DFT results

anatase TiO2 with 1 Sr for Ti and 1 O vacancy in 8 formula units, lowest arrangement found, stress-free; DFT-PBEsol (remark: the same calculation in r2SCAN+rVV10 missed its lab check; the anatase cell is probably only metastable; the anatase cell is partly reconstructed; these methods wrongly put other TiO2 phases below rutile); total-energy difference (this phase minus rutile) -87.4 meV per formula unit
Li + Mg system (two neutral atoms in free space), lowest electronic state found, relative to the separate atoms; scalar-relativistic ωB97M-V (remark: not checked against measurements); V(r = 0.05 Å) 7510.0 eV; V(r = 0.07 Å) 4828.3 eV; V(r = 0.1 Å) 2909.5 eV; V(r = 0.125 Å) 2057.3 eV; V(r = 0.15 Å) 1517.2 eV; V(r = 0.2 Å) 901.8 eV
bare Ru(0001), reaction Ru(PhEt)(Et-chd) → Ru(PhEt)* + Et-chd* (Ru(PhEt)(Et-chd) = (1-ethyl-1,4-cyclohexadiene)(ethylbenzene)ruthenium), 1.01 nm² cell, gas at 10 Pa; transition-state theory on r2SCAN+rVV10 (remark: this method missed its lab check on sticking probabilities; a higher saddle may lie on the way; crowded by its periodic images; the adsorbed molecule has a nearly broken bond); common logarithm of the net per-site reaction rate in s⁻¹ at 150 °C, competition from other reactions ignored -2.0; common logarithm of the net per-site reaction rate in s⁻¹ at 250 °C, competition from other reactions ignored 1.2; common logarithm of the net per-site reaction rate in s⁻¹ at 350 °C, competition from other reactions ignored 3.3; common logarithm of the net per-site reaction rate in s⁻¹ at 450 °C, competition from other reactions ignored 4.0
Ge + Ir system (two neutral atoms in free space), lowest electronic state found, the interaction energy over the bare nuclei's repulsion; scalar-relativistic r2SCAN (remark: not checked against measurements); screening function χ at an internuclear separation of 0.8 Å 0.0111; screening function χ at an internuclear separation of 0.9 Å 0.00763
H-covered Si(001)-(2×1) with rebonded SB step edges, apart from the reacting sites, reaction SiHCl3(g) → SiCl3* + H* (dissociative adsorption) at the two atoms of the upper terrace's last dimer (bare Si and bare Si), 4.73 nm² cell; transition-state theory on HSE06-D3(BJ)//r2SCAN+rVV10 (remark: r2SCAN+rVV10 missed its lab check on barriers); log₁₀ of the rate of crossing the barrier from the gas, per free site, in s⁻¹, at p = 1 Torr and T = 400 °C 1.6; log₁₀ of the rate of crossing the barrier from the gas, per free site, in s⁻¹, at p = 1 Torr and T = 600 °C 1.6; log₁₀ of the rate of crossing the barrier from the gas, per free site, in s⁻¹, at p = 1 Torr and T = 800 °C 1.6; log₁₀ of the rate of crossing the barrier from the gas, per free site, in s⁻¹, at p = 1 Torr and T = 1000 °C 1.6; lg(k/s⁻¹), adsorbed state → TS, at 400 °C 9.0; lg(k/s⁻¹), adsorbed state → TS, at 600 °C 9.6
hydroxylated α-cristobalite SiO₂(101) (single silanols, 4.9 OH/nm²), Cl atom (in C2H5Cl2HfO2; bonded to Hf; one of 2 alike) of the adsorbed product of the step O-HfCl3* + glycol → O-HfCl2(OCH2CH2OH)* + HCl (earlier: HfCl4 binds at O-H and loses Cl as HCl), coverage 0.61 per nm²; r2SCAN on r2SCAN+rVV10 geometries (remark: the product may have lower forms); ground-state Bader charge of Cl -0.65 e; Cl Bader charge (core-hole state, incl. hole charge) 0.09 e; number of electrons gained by the adsorbate on core-hole formation from Bader analysis, which overestimates the charge transfer 0.14; range of initial-state Cl 2p3/2 core-level shifts among like atoms (max − min) 0.25 eV
Cu at the Σ9 (221)[1-10] symmetric tilt boundary in face-centred cubic Al, interstitial, 1.04 solute atoms per nm²; PBEsol + Landauer transport (remark: the same calculation in r2SCAN missed its lab check on pure metals' clean boundaries; may not be converged); change in specific resistance relative to the clean grain boundary 0.012 fΩ m²; specific resistance 0.358 fΩ m²; 1 − T̄ (T̄ = mean electron transmission probability) 34.3 %; G/A (Landauer) 0.9592 ×10¹⁵ S/m²
gaseous Ga(C5Me5), name: (pentamethylcyclopentadienyl)gallium; binary-encounter-Bethe (BEB) theory on Hartree-Fock orbitals with an ωB97M-V threshold (remark: not checked against measurements); total ionization cross section at an incident electron energy of 50 eV 26.1 Å²; total ionization cross section at an incident electron energy of 70 eV 27.4 Å²; total ionization cross section at an incident electron energy of 100 eV 26.5 Å²; total ionization cross section at an incident electron energy of 200 eV 20.9 Å²; total ionization cross section at an incident electron energy of 500 eV 12.4 Å²; total ionization cross section at an incident electron energy of 1000 eV 7.57 Å²
gas-phase dissociative ionization e⁻ + Ru(allyl)(cod) → Ru(cod)⁺ + allyl + 2 e⁻, cod: 1,5-cyclooctadiene; B2GP-PLYP-D3(BJ)//ωB97X-D3(BJ) (remark: not checked against measurements); thermodynamic threshold (T = 0 K) 9.10 eV
amorphous In-Zn oxide (In:Zn = 1:1), Zn atom (neighbours O at 1.97, 2.00 and 2.07 Å; H at 1.65 Å; nearest metal Zn at 2.67 Å; 1.65 Å from the defect) at interstitial H (charge -1; as H on metal; nearest metals Zn at 1.6 Å, In at 1.9 Å, Zn at 2.4 Å, Zn at 2.7 Å and In at 2.8 Å); LAK ΔSCF on r2SCAN geometries (remark: not checked against measurements; a learned potential made the glass; usually not the lowest form at this charge; without the cell's charged background, about 0.2 eV higher per unit of positive charge); Zn 2p binding energy relative to the average for zinc in the defect-free film 0.22 eV
antipolar o-HfO₂ (001) film (Pbca, freestanding, 6 cation layers thick), indexed on a 10.0 × 5.2 × 5.0 Å cell, with 2 HF taken up on each face per 52 Å² cell; one-shot HSE06 on r2SCAN+rVV10 orbitals and geometries (remark: this method missed its lab check; sensitive to the arrangement of H; the k-mesh can miss a band edge); average bulk-referenced IP of the two surfaces 9.12 eV
*CH₃NH → *CH₂NH + *H on CoSi₂(111) (Si-terminated); harmonic transition-state theory on r2SCAN+rVV10//rev-vdW-DF2 (remark: the same calculation in rev-vdW-DF2 missed its lab check on barriers); log₁₀ of the forward rate constant k_f (s⁻¹) at 200 °C -1.7; log₁₀ of the forward rate constant k_f (s⁻¹) at 300 °C 0.9; log₁₀ of the forward rate constant k_f (s⁻¹) at 400 °C 2.8; log10 of the backward rate constant in site⁻¹ s⁻¹ at 300 °C and unit coverages 3.6